{"formula": "TiGe2O6", "sg": "P-31m, #162", "case": "lattice parameters set to ZrGe2O6 values", "xc": "r2SCAN+D3(BJ)", "remark": "without LO-TO splitting", "ω_max(Γ) [1/cm]": 677}